AlFe₆Ge in #123
functional: r2SCAN+rVV10
calculated E_gap: 0.00 eV